BaSi₆N₈O [#44] (-1.2% biaxial strain in the (001) plane) was studied in r2SCAN meta-GGA, where its longest distance from Ba to its first shell of neighbours equals 2.804 Å and its strain normal to the (001) plane equals 0.520 %.
ordered Ba₀.₂₅Sr₀.₅Ca₀.₂₅O [#65] was studied in r2SCAN meta-GGA, where its longest distance from Ba to its first shell of neighbours equals 2.691 Å.
Within r2SCAN meta-GGA, BaO₃ [#41] (at 7.5 GPa) is found to have a longest distance from Ba to its first shell of neighbours of 2.770 Å and a change in volume of -10.63 %.
Tl₂BaSn₂Te₄ [#12] (-1.5% uniaxial strain along [010]) was studied in r2SCAN meta-GGA, where its longest distance from Ba to its first shell of neighbours equals 3.494 Å and its mean transverse strain equals 0.418 %.
Within r2SCAN meta-GGA, Ba2Y2O5 [C2/m] (-4.5% uniaxial strain along [100]) is found to have a longest distance from Ba to its first shell of neighbours of 2.885 Å and a mean transverse strain of 1.348 %.
Ba₂SnPbO₆ [#12] (-2% uniaxial strain along [100]) was studied in HSE06 hybrid DFT, where its longest distance from Ba to its first shell of neighbours equals 3.225 Å and its mean transverse strain equals 0.544 %.